crystal & space group & system & method & remark & result & measured \\
\hline
BrLa$_{5}$Sb$_{3}$ & P6$_{3}$/mcm & neutral Br vacancy, vs. pure elements, 36 atoms/cell & PET-OMat-S (machine-learned potential) & - & E$_{form}$ 2.96 eV & - \\
La3Zn2Ga & P4/mmm & Li substituting for Zn, 1 in 8 & HSE06 & doubtful & substitution energy E$_{sub}$ 0.55 eV & - \\
AuBiO$_{2}$ & C2/m & neutral antisite Bi on the Au sublattice (site 2 of 2), 32 atoms/cell & HSE06 & doubtful: differences from other cells or methods may come from unequal k-meshes, smearings or other settings & maximum local spin moment 0.371 μB & - \\
Au$_{4}$Ba$_{3}$Pd$_{4}$Pt & P2 & - & PET-OMat-S (machine-learned potential) & - & atomic volume 22.2 Å3/atom & - \\
CuHfNS & R-3m & (11-20) surface, 7.2 Å film & r2SCAN & - & average distance from each atom to its closest neighbor 2.122 Å; distance between the top and bottom atomic planes of the slab 6.991 Å; closest atom–atom distance 2.016 Å & - \\
Ga3Al2P4Sb & Cm & - & PET-OMat-S (machine-learned potential) & - & atomic volume 22.5 Å3/atom & - \\
Cd$_{3}$MgSeTe$_{5}$Zn$_{2}$ & Cm & - & MACE-MPA-0 (machine-learned potential) & - & isotropic shear modulus μ (Hill approximation) 14.29 GPa; E$_{VRH}$ 38.09 GPa; highest Γ-point phonon frequency of the simulation cell 229.8 1/cm; mixing energy relative to MgCd$_{3}$Zn$_{2}$Se$_{6}$ and MgCd$_{3}$Zn$_{2}$Te$_{6}$ in the Cm structure 22.88 meV atom⁻¹; Poisson's ratio (Voigt–Reuss–Hill average) 0.332; v$_{L}$ (polycrystal) 3.349 km s⁻¹ & - \\
MgCrF6 & P312 & (11-20) surface, 7.2 Å film & HSE06 & doubtful: this k-mesh is coarse for a metal & conduction band minimum below the vacuum level 8.84 eV & - \\
gamma-MnO2 & C2/m & (001) surface, 10.5 Å film & PBEsol & not the ground state & surface energy γ 0.79 J/m^2 & - \\
Mg$_{2}$MnO$_{6}$Pb & R3 & - & LDA+U & - & maximum local spin moment 2.976 μB & - \\
face-centered cubic gold & - & substitutional vanadium, site fraction 1/27 & HLE17 & doubtful & cell spin magnetic moment 4.198 μB & - \\
Br$_{2}$IV & Cmcm & - & PBEsol+DMFT & - & largest persistent d-electron local moment in the paramagnet 2.039 μB; largest instantaneous d-electron local moment 2.376 μB & - \\
YAuBi2 & P4/mmm & Pb substituting for Bi, 1 in 16 & BEEF-vdW & - & near-Fermi-level density of states (DOS, window half-width ≈ 0.4 eV) 0.491 states/eV per atom & - \\
La$_{2}$N$_{2}$Pt & I4/mmm & - & HSE06 & - & computed largest eigenvalue gap in the neighborhood of the Fermi level 0.248 eV; computed occupied-unoccupied gap 0.248 eV & - \\
BiF$_{2}$O$_{2}$Y & P-4m2 & neutral F vacancy, 24 atoms/cell & PBE0-1/3 & doubtful & computed largest eigenvalue gap in the neighborhood of the Fermi level 1.895 eV & - \\
LaSiZn & P6$_{3}$/mmc & neutral La vacancy (site 2 of 2), vs. pure elements, 36 atoms/cell & HSE06 & doubtful: it includes the strain energy of another functional's geometry & E$_{form}$ 4.42 eV & - \\
plutonium oxybromide (100) surface & P4/nmm & 4.0 Å thick layer & HSEsol & - & ionization potential 5.57 eV & - \\
AuGa$_{3}$Ge$_{2}$La$_{3}$ & P-62m & - & PET-MAD-S 1.6 (machine-learned potential) & - & lowest optical phonon frequency at Γ (imaginary shown as negative) 10.90 1/cm & - \\
AlHf$_{2}$Ni$_{9}$ & P4/mmm & neutral Ni vacancy (site 4 of 4), 48 atoms/cell & r2SCAN & - & avg. 1NN radial relaxation around the defect (+ outward, − inward) -0.019 Å; largest displacement magnitude among host-lattice atoms 0.110 Å & - \\
InSn (110) surface & I4$_{1}$/amd & 6.9 Å thick layer & HSE06 & - & computed band-gap energy 0.00 eV & bulk InSn (phase not stated): band gap 0 eV (a metal, no gap) \\
Si$_{13}$Sn & I-4m2 & neutral Si self-interstitial, 28-atom host supercell, Sn-rich regime & SevenNet-l3i5 (machine-learned potential) & - & E$_{form}$ 2.34 eV & - \\
AlBa$_{2}$ (010) surface & C2/m & 9.1 Å thick layer & PBEsol & - & workfunction 2.29 eV & - \\
Co5Cu2Al7 & P4/mmm & Ir substituting for Co (site 2 of 3), 20% Ir & HSE06 & - & electron spin polarization in an energy window around E$_{F}$ -3.78 %; cell spin magnetic moment 3.02 μB; maximum local spin moment 1.128 μB & - \\
FeLa$_{2}$LiO$_{6}$ & R-3 & Lu incorporated on the La sublattice, 12.5% Lu doping & HSE06 & not the ground state & computed largest eigenvalue gap in the neighborhood of the Fermi level 2.677 eV; computed occupied-unoccupied gap 2.677 eV; cell spin magnetic moment 12 μB; maximum local spin moment 2.707 μB & - \\